DFT results

Formula  Space group  Functional  Remark  Result
Ge19P4Br4  P-43n  r²SCAN  -  electron DOS mass mde 0.99 m₀; effective density of states for electrons at T = 300 K 2.5e+19 per cm³; E_CB2 − E_CB1 0.11 eV; hole mass 2.7 m₀; density-of-states mass md* for holes 7.7 m₀; valence-band effective DOS at 300 K 5.4e+20 per cm³
half-Heusler NiYSb  -  r²SCAN  -  shear modulus μ 61.2 GPa; tensile modulus 152 GPa; lateral contraction ratio ν 0.24; ρ 7.05 g/cm³; incompressibility K 98.0 GPa; AU 0.24
La5NiZn2  Pbam  r²SCAN  -  magnitude of the Zn quadrupole coupling constant 9.02 MHz; position of the highest-frequency peak in the zinc NQR spectrum 2.71 MHz
NiNaRbAs₂  Cmcm, orthorhombic  r²SCAN  -  single-crystal elastic constant C44 25.7 GPa; single-crystal elastic constant C55 21.0 GPa; single-crystal elastic constant C66 13.1 GPa
Y6AsP2Se3  C2/m  r²SCAN  -  spectral width of the hyperbolic regime 0.00 eV; average interband ε₂ between 800 and 2500 nm 5.2
lanarkite (Pb₂O₅S)  -  r²SCAN+SOC  -  SOC-induced valence-band spin splitting 0.00 meV; linear spin-splitting coefficient for holes 0.00 eV Å; spin splitting of the conduction band 0.00 meV; spin-splitting coefficient αCB 0.00 eV Å
Ca2Zn5Ge3  Ibam  r²SCAN  -  interband contribution to ε2 at 3 eV 20; interband contribution to ε2 at 5 eV 6.9
CaCo4Sn6  I-42m  r²SCAN  -  avg. Bader charge (Ca) 1.36 e; avg. Bader charge (Co) -0.48 e; avg. Bader charge (Sn) 0.10 e
Mg₃EuSiN₄  I4₁/a, tetragonal  r²SCAN+U  -  mean combined spin moment of each Eu atom and the polarization it induces 6.99 μ_B
Pd₄Sb  I4/m, tetragonal  r²SCAN  -  dNN(Pd–Sb) 2.72 angstrom
VSnCs₂Cl₆  Fm-3m, cubic  r²SCAN+U+rVV10 shifted to the HSE06 gap  -  refractive index n (λ → ∞) 1.89; high-frequency dielectric constant ε∞ 3.56; refractive index at 589 nm 1.95; Abbe number Vd 20; energy at which direct absorption first reaches 1 per micrometre 3.54 eV; calculated absorption onset relative to the band gap 0.07 eV
AlAgSeS  I2₁2₁2₁, orthorhombic  r²SCAN  -  hole mass along the b-axis 1.2 m₀; effective mass of holes in the a direction 1.4 m₀; c-axis hole mass mh,c 2.0 m₀
Y2GeSi2  Immm  r²SCAN  -  color coordinate L* 80; redness (a*) -1; CIE b* 2; colour coordinate C* (CIELAB) 2
ThIn  Pbcm  r²SCAN  -  DOS at the Fermi level 0.82 per eV per atom
K₃OAt  Pm-3m, cubic  r²SCAN+rVV10  -  conduction-band effective mass 0.30 m₀
Au₂AgNiBa₈  P2/m, monoclinic  r²SCAN  -  single-crystal elastic constant C46 -0.6 GPa
Sc₂Y₃S₇  C2/m, monoclinic  r²SCAN  -  DOS at the Fermi level 0.12 per eV per atom
Zn₆AgNiBa₂  Fm-3m, cubic  r²SCAN  -  spectral reflectance R(λ) at 450 nm 59 %; spectral reflectance R(λ) at 550 nm 59 %; spectral reflectance R(λ) at 633 nm 57 %; spectral reflectance R(λ) at 650 nm 56 %
C₂₄H₄₄N₂O₄  P-1, triclinic  r²SCAN+rVV10  -  effective electron mass in the a direction 2.8 m₀
ZnZr₄P  P4/mcc, tetragonal  r²SCAN  -  Zr 4d contribution to N(EF) in states per eV per Zr atom 0.90; Zn 3d contribution to N(EF) in states per eV per Zn atom 0.026; P 3p contribution to N(EF) in states per eV per P atom 0.12
MoF₅  C2/m, monoclinic  r²SCAN+U+rVV10  -  4d orbital population per Mo atom (occupied states) 3.1; occupied Mo 4d band centre relative to the VBM -5.37 eV; 2p orbital population per F atom (occupied states) 5.4; occupied F 2p band centre relative to the VBM -4.41 eV
LaCa₂SrTe₄  P2/m, monoclinic  r²SCAN+rVV10  -  single-crystal elastic constant C44 38.2 GPa; single-crystal elastic constant C55 37.2 GPa; single-crystal elastic constant C66 27.9 GPa; single-crystal elastic constant C15 -14.1 GPa; single-crystal elastic constant C25 15.0 GPa; single-crystal elastic constant C35 -0.1 GPa
Hf4MnSb2  I4/mcm  r²SCAN  -  5d orbital population per Hf atom (occupied states) 3.1; barycentre of the filled part of the Hf 5d band referenced to the Fermi energy -2.12 eV; 3d orbital population per Mn atom (occupied states) 5.7; barycentre of the filled part of the Mn 3d band referenced to the Fermi energy -2.26 eV; 5s orbital population per Sb atom (occupied states) 1.5; barycentre of the filled part of the Sb 5s band referenced to the Fermi energy -9.81 eV
IrFrTeO₆  Imma, orthorhombic  r²SCAN  With all its spins parallel, the crystal lies 35 meV per spin above this order in r2SCAN, which is far more than in the model. So its spins don't follow the model, and none of these values can be relied on  mean combined spin moment of each Ir atom and the polarization it induces 1.61 μ_B